When trigonal Np2AsN2 (P-3m1) is calculated with DFT-r2SCAN, the heat of formation is -1.47 eV per atom.

We ran DFT-r2SCAN on monoclinic Rb4MgCdPb2 (C2/m) and found that its heat of formation is -0.25 eV per atom.

When Pd2Cu3Ag2 (C2/m) is calculated with DFT-r2SCAN, the heat of formation is -0.04 eV per atom.

We ran r2SCAN+rVV10 on monoclinic C3H6N6O5 (P21/c) and found that its heat of formation is -0.27 eV per atom.